DFT results

1. Sc$_{2}$AsSe [I4$_{1}$/amd, No. 141]: r²SCAN, from the optical spectrum plasma energy of the free electrons 4.36 eV
2. TaPd [P4/nmm, No. 129]: r²SCAN, from the optical spectrum plasma energy of the free electrons 4.94 eV
3. Mn$_{2}$Fe$_{5}$Al [I4/mmm, No. 139], wavelength: 633, thickness: 10: r²SCAN, from the optical spectrum plasma energy of the free electrons 2.96 eV
4. ZrMnPt$_{6}$ [P4/mmm, No. 123]: r²SCAN, from the optical spectrum plasma energy of the free electrons 4.56 eV
5. Tm3Sb [P42/n]: r²SCAN, from the optical spectrum plasma energy of the free electrons 1.46 eV
6. HfSiSe [P4/nmm, No. 129]: r²SCAN, from the optical spectrum plasma energy of the free electrons 3.52 eV
7. AlB2-type YB$_{2}$ [P6/mmm, No. 191]: r²SCAN, from the optical spectrum plasma energy of the free electrons 5.21 eV
8. Co$_{13}$Ga$_{3}$ [Amm2, No. 38]: r²SCAN, from the optical spectrum plasma energy of the free electrons 4.38 eV
9. Zr$_{2}$Ti$_{2}$N$_{3}$ [C2/m, No. 12]: r²SCAN, from the optical spectrum plasma energy of the free electrons 3.70 eV
10. HfTi$_{2}$C$_{3}$ [Immm, No. 71]: r²SCAN, from the optical spectrum plasma energy of the free electrons 3.68 eV
11. CoAl$_{6}$ [Cmcm, No. 63]: r²SCAN, from the optical spectrum plasma energy of the free electrons 4.82 eV
12. Fe$_{2}$Co$_{3}$Si [P-3m1, No. 164]: r²SCAN, from the optical spectrum plasma energy of the free electrons 5.97 eV
13. Ni$_{3}$Sn$_{4}$ [C2/m, No. 12]: r²SCAN, from the optical spectrum plasma energy of the free electrons 4.89 eV
14. Sc$_{2}$Mo [P4/nmm, No. 129]: r²SCAN+rVV10, from the optical spectrum plasma energy of the free electrons 2.82 eV
15. Zr$_{5}$Sb$_{3}$S [P6$_{3}$/mcm, No. 193]: r²SCAN, from the optical spectrum plasma energy of the free electrons 2.83 eV
16. Mo$_{12}$NiSi$_{3}$ [Pmmm, No. 47]: r²SCAN, from the optical spectrum plasma energy of the free electrons 3.73 eV
17. Sm$_{3}$Hg$_{8}$ [R-3m, No. 166]: r²SCAN+rVV10, from the optical spectrum plasma energy of the free electrons 3.51 eV
18. MnFeAl4 [P4/mmm]: r²SCAN, from the optical spectrum plasma energy of the free electrons 2.65 eV
19. Zr$_{3}$Cu$_{2}$Zn [Fd-3m, No. 227]: r²SCAN, from the optical spectrum plasma energy of the free electrons 2.33 eV
20. Sc2GeN [P63/mmc]: r²SCAN, from the optical spectrum plasma energy of the free electrons 4.05 eV
21. Y3MgIn2 [Cmmm]: r²SCAN, from the optical spectrum plasma energy of the free electrons 3.03 eV
22. YMgNi4 [F-43m], wavelength: 800, thickness: 10: PBEsol, from the optical spectrum plasma energy of the free electrons 3.54 eV
23. Ti3PtN [Cmcm]: r²SCAN+rVV10, from the optical spectrum plasma energy of the free electrons 3.26 eV
24. Sr$_{3}$Mg$_{2}$In [P-3m1, No. 164]: r²SCAN, from the optical spectrum plasma energy of the free electrons 3.23 eV
25. Ir3Se8 [R-3]: r²SCAN, from the optical spectrum plasma energy of the free electrons 2.18 eV
26. TiTa$_{2}$Nb$_{2}$ [C2/m, No. 12]: r²SCAN, from the optical spectrum plasma energy of the free electrons 5.80 eV
27. TiTeSe [P3m1, No. 156]: r²SCAN+D4, from the optical spectrum plasma energy of the free electrons 2.10 eV
28. InTi$_{3}$Se$_{6}$ [P-3m1, No. 164]: r²SCAN+rVV10, from the optical spectrum plasma energy of the free electrons 2.51 eV
29. BaIrGa6 [P4/mmm]: r²SCAN, from the optical spectrum plasma energy of the free electrons 4.85 eV
30. CoNiSi$_{4}$ [P4/mmm, No. 123]: r²SCAN, from the optical spectrum plasma energy of the free electrons 5.80 eV
31. Sr$_{2}$Y$_{3}$Te$_{6}$ [C2/m, No. 12]: r²SCAN+rVV10, from the optical spectrum plasma energy of the free electrons 2.39 eV
32. Y5Se5S2 [C2/m]: r²SCAN+rVV10, from the optical spectrum plasma energy of the free electrons 2.06 eV